Task: estimate the hybrid DFT (HSE06) result for the (11-20) face of rhombohedral Sc4Pt2AgZn in R-3m, rhombohedral (slab thickness = 11.6 Å).
Answer: density of states within about 0.2 eV of the Fermi level 0.524 states/eV per atom

Q: What does DFT (PBEsol) give for the (100) face of tetragonal CrFe3Ir4 in I4/mmm, tetragonal (slab thickness = 3.7 Å) (remark: doubtful)?
A: The mean distance to the nearest neighbour is 2.428 Å, the distance between the film's outermost nuclei is 2.550 Å and the shortest distance between two atoms is 2.383 Å.

Q: What does hybrid DFT (HSE06) give for the (001) face of monoclinic RuAsSe in P21/c, monoclinic (slab thickness = 5.7 Å) (remark: doubtful: it includes the strain energy of another functional's geometry)?
A: The surface energy is 0.92 J/m².

Task: estimate the HSE12s result for the (110) surface of Rb2LaOsO6 in Fm-3m (12.1 Å film) (remark: doubtful: it includes the strain energy of another functional's geometry).
Answer: surface energy 0.70 J/m²

Task: estimate the hybrid DFT (HSE06) result for the (10-10) face of trigonal Co2PtTe6 in P-31m, trigonal (slab thickness = 11.6 Å).
Answer: density of states within about 0.2 eV of the Fermi level 0.368 states/eV per atom

Task: estimate the PET-MAD-S 1.6 (machine-learned potential) result for Na substituting for Al (11-fold site) in Cu2Al3 in P-3m1 (1 in 27).
Answer: substitution energy 1.13 eV

Q: What does HISS give for the (110) surface of B2PAs in I-42d (11.5 Å film) (remark: doubtful: it includes the strain energy of another functional's geometry)?
A: The surface energy is 2.00 J/m².

Q: What does TM give for a neutral Bi vacancy in YbBi2O4I in P4/mmm (32-atom cell)?
A: The density of states within about 0.4 eV of the Fermi level is 0.866 states/eV per atom.

Task: estimate the mTASK result for monoclinic BeZnTeS in Cm, monoclinic.
Answer: mean electron mass 0.38 electron masses

Task: estimate the PBEsol+DMFT result for TiWO3 in C2/m.
Answer: largest lasting moment of a d shell in the paramagnet 0.339 μB, largest instantaneous moment of a d shell 1.347 μB and mass enhancement of the quasiparticles 1.393

Task: estimate the DFT (PBEsol) result for tetragonal Cd4SSe2Te in I-42m, tetragonal.
Answer: elastic constant C13 45.23 GPa, elastic constant C33 62.75 GPa, elastic constant C44 22.76 GPa, Poisson's ratio (Hill average) 0.362, longitudinal speed of sound in a polycrystal 3.591 km/s and transverse speed of sound in a polycrystal 1.670 km/s

Task: estimate the r2SCAN+rVV10 result for a Co substitutional on Sb (site 3 of 3) in delta-Sb2Te (substitution level 1/24).
Answer: substitution energy 1.89 eV

Task: estimate the PBEsol+DMFT result for rhombohedral Mn2Bi3 in R-3c, rhombohedral.
Answer: largest lasting moment of a d shell in the paramagnet 3.447 μB and largest instantaneous moment of a d shell 3.601 μB

Task: estimate the rev-vdW-DF2 result for the (010) face of monoclinic Sc3TeSe in P21/m, monoclinic (slab thickness = 7.8 Å).
Answer: density of states within about 0.2 eV of the Fermi level 1.217 states/eV per atom

Task: estimate the PET-OMat-S (machine-learned potential) result for FePtPdNi in R3m.
Answer: lowest optical phonon at the zone centre (negative if imaginary) 58.41 cm⁻¹

Task: estimate the DFT (r2SCAN) result for a Mg substitutional on Cu in trigonal CuSbF6 in P-31c, trigonal (substitution level 1/6).
Answer: density of states within about 0.4 eV of the Fermi level 0.140 states/eV per atom